Computed values

Within rev-vdW-DF2, the reaction Al(Me-amd)(CH3)2* → Al(CH3)2* + Me-amd* on Ru(0001) (Me-amd: N,N'-dimethylacetamidinate) (remark: this method puts whole depositions too far uphill; a bond is so stretched that an adsorbate may be little more than its pieces) is found to have a ΔE_r (each adsorbed species calculated separately) of 0.17 eV.
Within rev-vdW-DF2//r²SCAN+rVV10, the etch step *MoOCl2 + *Cl → MoOCl3(g) (the Mo is an adatom, and takes Cl from the terrace) on Cl-covered Mo(110) (0.9 Cl atoms per nm² on the terrace) (A = 1.12 nm² per surface cell) (remark: not checked against measurements; the open-shell product is less sure) is found to have a reaction energy to the separated products of 5.77 eV.
Within rev-vdW-DF2, *CH2NH2 → *CH2 + *NH2 on β-Mo2N(001) (Mo/N-terminated) (remark: not checked against measurements; the program warned about an electronic state) is found to have a ΔE_r (each adsorbed species calculated separately) of -0.57 eV.
CH2CHCCH2* + O* -> CH2CCHCH* + OH* on Ir (111) was studied in RPBE//rev-vdW-DF2 (remark: not checked against measurements), where its ΔE_r (each adsorbed species calculated separately) equals 0.33 eV.
Within rev-vdW-DF2, the O-transfer step from adsorbed PFO to the Rh(111) surface, PFO* → PF* + O* (remark: not checked against measurements) is found to have a ΔE_r (each adsorbed species calculated separately) of 0.05 eV.
the reaction Al(CH3CH(CH2)CH3)(CH3)* → Al(CH3CH(CH2)CH3)* + CH3* on Al-terminated γ-TiAl(110) was studied in rev-vdW-DF2 (remark: this method puts whole depositions too far uphill), where its ΔE_r (each adsorbed species calculated separately) equals -0.04 eV.
The reaction OH* + EtSH → SEt* + H2O (EtSH = ethanethiol) on methylated amorphous SiO2 (a model of SiOCH), with 2.8 Si-CH3 and 1.4 OH per nm² (1.45 nm² cell) was studied in rev-vdW-DF2//r²SCAN+rVV10 (remark: not checked against measurements; one patch of a glass that a learned potential made; the slab may have a lower form), where its ΔE, separated reactants → adsorbed products equals 0.04 eV, its reaction energy from the separated reactants to the separated products equals 0.34 eV and its ΔE_des (gaseous product) equals 0.30 eV.
Within optB88-vdW//r²SCAN+rVV10, the reaction [C4H8O]* + Mo(CO)6 → [C4H8O]Mo(CO)5* + CO at a full inhibitor layer of butanal (bound by butanal → C4H8O*; 0.9 per nm²) on amorphous Si3N4 with 4.3 NH2 and 4.3 NH per nm² (1.16 nm² cell) (remark: not checked against measurements; its edge-sharing tetrahedra may be unusually reactive; one patch of a glass that a learned potential made; the separated products may be too high; the slab has a lower form) is found to have a reaction energy from the separated reactants to the separated products of 1.32 eV.